GAM predicts that MgPdCuSi [F-43m] has an E_form of -0.42 eV per atom.
mBEEF predicts that VIr3 [P63/mmc] has an E_form of -0.59 eV per atom.
DFT (PBEsol) gives BaHN [I4mm] an E_form of -0.69 eV per atom. When BaHN (Fm-3m) is measured, the formation enthalpy is -53.8 kcal/mol (298 K).
vdW-DF-cx predicts that BeZnSe2 [Cm] (remark: doubtful: it includes the strain energy of another functional's geometry) has an E_form of -0.77 eV per atom.
DFT (LDA) predicts that CGe2Si5 [R3m] (remark: doubtful: it includes the strain energy of another functional's geometry) has an E_form of 0.26 eV per atom.
rMS-RPBEl gives Mg3Y2Hf [P4/mmm] an E_form of 0.04 eV per atom.
DFT (r2SCAN) gives ordered Hf0.25Ti0.75Sn2 [P422] an E_form of -0.17 eV per atom.
DFT (r2SCAN) predicts that KZrO3 [C2/m] (remark: doubtful: two programs disagree under PBEsol) has an E_form of -2.73 eV per atom.
PET-OMAD-S (machine-learned potential) predicts that Ti3Mo [Cmmm] has an E_form of -0.03 eV per atom.
MS0 predicts that LuZrF6 [Fm-3m] has an E_form of -3.65 eV per atom.
DFT (LDA) gives Ca2RuGa3 [R-3m] an E_form of -0.49 eV per atom.
PET-OMAD-S (machine-learned potential) gives chalcopyrite-type zinc germanium phosphide an E_form of -0.21 eV per atom. In experiments on ZnGeP2 (I-42d), the formation enthalpy is -96.7 kJ/mol.
PET-MAD-S 1.6+D3(BJ) (machine-learned potential) predicts that ordered Hf0.5Zr0.5RhAs [R3m] has an E_form of -1.13 eV per atom.
DFT (r2SCAN) gives ordered Hf0.5Zr0.5Pt2Ni [I4/mmm] an E_form of -0.94 eV per atom.
OFR2 predicts that SnCd5Se5Te [P3m1] (remark: doubtful: it includes the strain energy of another functional's geometry) has an E_form of -0.51 eV per atom.
optPBE-vdW gives PbGe9 [I-4m2] an E_form of 0.08 eV per atom.